First-principles data

Calculations on the adsorption system SiHOC(CH3)(CHC(CH3)(O)) on ruthenium (0001) with rev-vdW-DF2 yield a Si–H bond length in the adsorbate of 1.50 angstrom.